Calculated properties

Task: estimate the r2SCAN+rVV10 result for a 5-atom Pt cluster on monolayer 1T-PtSe2 (remark: this method missed its lab check; reactions weren't searched for, so a lower one may exist).
Answer: energy of the surface-bond-breaking configuration relative to the lowest-energy intact configuration -0.20 eV

Task: estimate the r2SCAN+rVV10 result for a 3-atom Re cluster on bare C54 TiSi2, (001) face (remark: the thin slab distorts; the surface is metastable, as it has a lower form; this method missed its lab check; reactions weren't searched for, so a lower one may exist).
Answer: energy of the surface-bond-breaking configuration relative to the lowest-energy intact configuration -3.26 eV